Computed values

hexagonal CHfSbTi [P6̄m2]; PET-OMat-S (machine-learned potential); G_VRH: 66.50 GPa; Young's modulus (Voigt–Reuss–Hill average): 171.4 GPa; C11: 207.7 GPa; C12: 94.83 GPa; C13: 97.80 GPa; C33: 219.7 GPa
rhombohedral Al₃GaMg₂O₈ [R3̄m]; MACE-MPA-0+D3(BJ) (machine-learned potential); G_VRH: 92.57 GPa; Young's modulus (Voigt–Reuss–Hill average): 238.8 GPa; highest zone-center phonon frequency of the computed cell: 728.7 1/cm; alloy formation enthalpy from the Fd3̄m parent compounds MgAl₂O₄ and MgGa₂O₄: 6.340 meV per atom; polycrystalline Poisson's ratio ν (Hill average): 0.290; aggregate compressional wave velocity VP: 8.867 km s⁻¹